## monoclinic HfO2 in P21/c, Li_i–Ba_Hf, charge 0, spin 1/2, about C1 symmetry, nucleus: Hf with 7 O at 2.02 to 2.22 Å, 2.17 Å from the atom with the most spin
r2SCAN on HSE06 geometries results
remark: this charge is never the stable one
net spin on the atom (in its Voronoi cell): -0.006 electrons